Computed values

At the r2SCAN+rVV10 level, TaNb4V2N7 in P-6m2 shows a formation enthalpy of -1.4 eV per atom.
According to DFT-r2SCAN, La3Cu4Al4 in I-43m (remark: doubtful: it includes the strain energy of another functional's geometry) has a formation enthalpy of -0.3 eV per atom.